Simulation summary

compound; space group; method; shortest bond length from C to its first coordination sphere [angstrom]; longest center-to-vertex distance in the C coordination polyhedron [angstrom]
AgCNS; C2/c; DFT (PBEsol); 1.173; 1.173